First-principles data

DFT (LDA) gives cubic CaIn3 [Pm-3m] (remark: doubtful) a density of states N(E) averaged over approximately E_F ± 0.2 eV of 0.439 states/eV per atom and a mean magnitude of the group velocity on the Fermi surface of 8.451 10⁵ m/s.
hybrid DFT (HSE06) gives trigonal SnMn2F6 [P-31m] a volume per atom of 15.3 A^3/atom.
evGW@r²SCAN predicts that CSe2 [P42/mnm] has a calculated VBM–CBM gap of 4.80 eV.
hybrid DFT (HSE06) predicts that orthorhombic Ce2GaAl4Si [Amm2] has a density of states N(E) averaged over approximately E_F ± 0.2 eV of 0.686 states/eV per atom.
hybrid DFT (HSE06) gives InYTe2 [P4/mmm] a density of states N(E) averaged over approximately E_F ± 0.4 eV of 0.189 states/eV per atom.
WC predicts that tetragonal Hf2AuAl [I4/mmm] has a calculated VBM–CBM gap of 0.00 eV.
TASK predicts that NaLiZnO2 [P3m1] (-1.2% uniaxial strain along [0001]) has an electron effective mass m* of 0.38 mₑ.
DFT (PBEsol) predicts that cubic ordered Sr0.25Ca0.75Po [Pm-3m] (+1.5% biaxial strain parallel to (110)) has a calculated VBM–CBM gap of 1.24 eV.
DD-RSH-CAM gives ferroelectric orthorhombic hafnium(IV) oxide a calculated VBM–CBM gap of 7.07 eV. As measured, HfO2 (phase not stated) has a band gap of 5.8 eV (approximate value).
PET-OMat-S (machine-learned potential) predicts that rhombohedral GaIn4AsP4 [R3m] (remark: without LO-TO splitting) has an ω_max(Γ) of 339 cm^-1.
HSE06+D3(BJ) gives triclinic TaMo4Se10 [P1] (external pressure of 3 GPa) a calculated VBM–CBM gap of 0.00 eV.
DFT (r2SCAN) predicts that orthorhombic SiCoGe [Pnma] has a density of states N(E) averaged over approximately E_F ± 0.4 eV of 0.565 states/eV per atom.